formula  space group  system  method  remark  result
trigonal W$_4$V$_3$N$_7$  P3m1  -  r2SCAN  -  density of states within about 0.4 eV of the Fermi energy 0.423 states/eV per atom
Ga2NP  P3m1  at 1.5 GPa  PBE  -  density of states within about 0.4 eV of the Fermi energy 0.053 states/eV per atom
orthorhombic MoHfSi  Pnma  +4.5% (001) biaxial strain, out-of-plane dimension fixed  LDA  doubtful: the average over energy may be far from the value at the Fermi level itself, and can even change the other way  density of states within about 0.4 eV of the Fermi energy 0.476 states/eV per atom
Nb2C  Pnma  -0.8% uniaxial strain along [010]  vdW-DF-cx  -  density of states within about 0.4 eV of the Fermi energy 0.440 states/eV per atom; ΔE vs. the undeformed cell 0.917 meV atom⁻¹; uniaxial stress (+ tensile, − compressive) -2.925 GPa
Ti3ZrNb2N6  P3m1  at 4 GPa  PBEsol  -  density of states within about 0.4 eV of the Fermi energy 0.423 states/eV per atom
SrPbCd4O6  Cmmm  on the lattice of SrPbMn4O6  PBE  -  density of states within about 0.4 eV of the Fermi energy 0.295 states/eV per atom
Ir4Pd4GeSi7  Pm  +4.5% shear strain between [010] and [001]  PW91  -  density of states within about 0.4 eV of the Fermi energy 0.236 states/eV per atom
rhombohedral Ga$_7$Cs  R-3m  -  PBEsol  -  density of states within about 0.4 eV of the Fermi energy 0.156 states/eV per atom
cubic PdSb$_2$  Pa-3  -3% [110] uniaxial strain, lateral dimensions fixed  PBEsol  -  density of states within about 0.4 eV of the Fermi energy 0.315 states/eV per atom; ΔE vs. the undeformed cell 9.516 meV atom⁻¹; uniaxial stress (+ tensile, − compressive) -4.620 GPa
TaNbTe4  P-3m1  -  PBE+D3(BJ)  -  density of states within about 0.4 eV of the Fermi energy 0.576 states/eV per atom
Re2WTiTe8  Pm  -  optB88-vdW  -  density of states within about 0.4 eV of the Fermi energy 0.520 states/eV per atom
orthorhombic Au$_3$LaBa$_2$O$_7$  Pmmm  -  LDA  -  density of states within about 0.4 eV of the Fermi energy 0.204 states/eV per atom